DFT results

Compound	Symmetry	Case	Theory	Result	experimental value
GaAlNAs	Pmm2	C atom occupying a N lattice site, site fraction 1/8	GGA-PBE	substitution energy 1.6 eV	-
Ba2NaAgCu2O4	P-1	Pb substituting for Cu (6-fold site), 1 in 6	r²SCAN	net spin moment of the cell 1 μB; largest spin moment on one atom 0.069 μB	-
rutile TiO<sub>2</sub>	P4<sub>2</sub>/mnm	Hf atom occupying a Ti lattice site, site fraction 1/8	HSE	theoretical widest gap near the Fermi level 3.394 eV; theoretical gap between filled and empty levels 3.394 eV	undoped TiO2 (rutile, P42/mnm): band gap = 3.0 eV
Ta<sub>2</sub>PdS<sub>6</sub>	C2/m	2D sheet, 1L nanosheet	PBE+D3(BJ)	work function 5.5 eV	-